Simulation summary

With optB88-vdW//rev-vdW-DF2, we obtain for MoCl4 on the (110) surface of molybdenum precovered with 10.7 oxygen atoms per nm² (in-plane cell area 1.12 nm²) (remark: the same calculation in rev-vdW-DF2 missed its lab check on clean surfaces; it may split as it lands; a ligand has nearly left the adsorbed molecule; an adsorbed state may be short-lived; the layer has a lower arrangement that the search missed) a change in adsorption energy from the clean surface (positive if weaker) of 2.94 eV.

With RPBE//rev-vdW-DF2, we obtain for N2O adsorbed on Ru(0001) precovered with 1.3 hfac per nm² (1.59 nm² cell, hfac: hexafluoroacetylacetonate) (remark: the same calculation in rev-vdW-DF2 missed its lab check on clean surfaces; an adsorbed state may be short-lived; the clean surface's cell may differ in width) a change in adsorption energy from the clean surface (positive if weaker) of 0.10 eV.

With rev-vdW-DF2, we obtain for SiH3 on the (111) surface of iridium precovered with 7.8 silicon atoms per nm² (in-plane cell area 1.03 nm²) (remark: this method missed its lab check on clean surfaces; an adsorbed state may be short-lived) a change in adsorption energy from the clean surface (positive if weaker) of 0.37 eV.

With optB88-vdW//rev-vdW-DF2, we obtain for adsorbed (CH3)2NNH2 on Rh(111) with preadsorbed NH at 7.9 per nm² (in-plane cell area 1.01 nm²) (remark: the same calculation in rev-vdW-DF2 missed its lab check on clean surfaces; it binds differently on the clean surface) a change in adsorption energy from the clean surface (positive if weaker) of 0.98 eV.